First-principles data

PBEsol on HSE06 geometries predicts that Sb substituting for Ga in wurtzite gallium(III) nitride (charge +1, spin 1/2, about C3v symmetry, nucleus: Ga with 4 N at 1.94 to 1.98 Å, 7.34 Å from the atom with the most spin) has a nuclear quadrupole coupling constant (NQCC) of gallium-69 of 8.53 MHz and a net spin within the atom's Voronoi cell of 0.001 electrons.